Calculations on tetragonal ordered Hf₀.₅Ti₀.₅O₂ (1 1 0) (#109) (7.1 Å slab) with PW91 (remark: doubtful: it includes the strain energy of another functional's geometry) yield a surface energy per unit area of 1.1 J/m².

Calculations on monoclinic ordered Co₂Hf₀.₅Zr₀.₅Si₂ (0 1 0) (#12) (7.4 Å slab) with PBEsol yield a surface energy per unit area of 2.9 J/m².

With PET-OMat-S (machine-learned potential), we obtain for the (110) surface of NiCuAl (F-43m) (3.9 Å film) a surface energy per unit area of 1.3 J/m².

Calculations on monoclinic ordered In₀.₇₅Ga₀.₂₅P (0 1 0) (#8) (8.1 Å slab) with PBEsol yield a surface energy per unit area of 0.6 J/m².

Calculations on cubic thorium hexaboride (3 1 1) (#221) (4.9 Å slab) with SevenNet-0 (machine-learned potential) yield a surface energy per unit area of 1.6 J/m².

With PBEsol, we obtain for the (100) surface of CoFe (Cmmm) (5.6 Å film) a surface energy per unit area of 2.9 J/m².

Calculations on tetragonal CoAgAl₂ (1 1 0) (#123) (8.1 Å slab) with LDA (remark: doubtful: it includes the strain energy of another functional's geometry) yield a surface energy per unit area of 1.8 J/m².

Calculations on the (010) surface of ZrTa4C5 (Immm) (9.0 Å film) with PET-OMAD-S (machine-learned potential) yield a surface energy per unit area of 1.6 J/m².